Calculated properties

With DFT (r2SCAN), we obtain for an O atom (bonded to 1 In and 2 Ga; 2.94 Å from the defect) at an O vacancy holding one H (charge -1; as H on metal; the missing O was bonded to 2 In and 2 Zn; nearest metals In at 2.1 Å, Zn at 2.2 Å, Zn at 2.3 Å, In at 2.4 Å and In at 2.8 Å) in In-Ga-Zn oxide (amorphous, 4:2:3 metal atomic ratio) (remark: such values missed their lab check; a learned potential made the glass; it may ionize in a larger cell; metals trap two of the electrons, and in HSE06 such forms are almost never as stable as charge +1) a ¹⁷O quadrupole coupling constant (C_Q) of 6.14 MHz and a quadrupolar asymmetry of 0.55.
Calculations on a Ga atom (with a share of the trapped electrons; neighbours O at 1.94, 1.94 and 1.96 Å; nearest metal Zn at 2.44 Å; 1.39 Å from the defect) at an O vacancy (charge 0; the missing O was bonded to 1 Ga and 2 Zn; nearest metals Ga at 1.4 Å, Zn at 1.8 Å, Zn at 1.9 Å, Ga at 2.9 Å and Ga at 3.0 Å) in a-InGaZnO4 model prepared by cooling at 3 K/ps with DFT (r2SCAN) (remark: a learned potential made the glass) yield a defect-induced increase in the s-electron population of the atom's sphere of 0.12.
Calculations on a Cl atom (in ClMoO2; bonded to Mo) of reacted MoO2Cl2 (split into ClMoO2 (on Ge and Si) and Cl (on Si)) on pristine Si0.5Ge0.5(100) with buckled dimers in a p(2×2) arrangement (surface coverage 0.82 nm⁻²) with r2SCAN ΔSCF on r2SCAN+rVV10 geometries (remark: its lab check passed, but had no case like this; one random arrangement of the alloy; other products may be lower; less sure, as electrons probably drifted into a level that the hole pulls down) yield a Cl 2p3/2 core-level binding energy (CLBE, from the surface's pre-adsorption vacuum level, aligned to one measured peak) of 204.00 eV.
With TASK on r2SCAN geometries, we obtain for germanium (space group Fd-3m) substitutionally doped with arsenic to 6.8×10²⁰ atoms/cm³ (1.56 atomic percent) (periodically repeated neutral dopants, lattice constants fixed at the undoped r2SCAN values, no SOC, L-point conduction band edge) (remark: not checked against measurements; the sampled k-points may miss some valleys) an EF − EC (undoped host with the same number of electrons in jellium) of 0.419 eV.
Calculations on the elementary step CH3C(O)O* + * → CH2C(O)O* + H* on Ir(211) with rev-vdW-DF2 yield a stretched C-H bond length in the TS geometry (bond breaking) of 1.40 Å, a transition-state imaginary-mode wavenumber with immobile slab atoms, sign dropped of 573 cm^-1, a Bader charge on the adsorbate in the transition state (net) of -0.59 e and a zero-point vibrational energy correction to the forward reaction barrier of -0.15 eV.
With harmonic transition-state theory on RPBE//rev-vdW-DF2, we obtain for the reaction MoOCl4* → MoCl4* + O* on Mo(110) precovered with 5.3 NH per nm² (1.12 nm² cell) (remark: the layer rearranges into a higher form than its reference, and a lower one may exist; a pose with a barely broken bond is lower; an adsorbed state may be short-lived; it may split as it lands; may be too fast, as any rise to the separated fragments isn't counted) a decadic logarithm of the forward rate coefficient in s⁻¹ at 200 °C of 11.0, a decadic logarithm of the forward rate coefficient in s⁻¹ at 300 °C of 11.3 and a decadic logarithm of the forward rate coefficient in s⁻¹ at 400 °C of 11.4.
With HSE06 (relaxed in HSE06), we obtain for interstitial H in amorphous In-Ga-Zn oxide (In:Ga:Zn = 2:2:1) (168-atom sample no. 4, Fermi level at the conduction band minimum, against ½H2) (remark: a learned potential made the glass; the activation energy is too high, to judge by measurements) a formation energy of the most stable site plus percolation barrier for migration, charge +1 of 0.46 eV.
With DFT (LDA), we obtain for a superlattice of alternating rutile TiO2 and GeO2 layers in the (110) orientation (period of 1 + 1 cation planes, relaxed to zero stress) (remark: not checked against measurements) a formation energy from 0.5 rutile TiO2 and 0.5 rutile GeO2 of 27.0 meV per formula unit.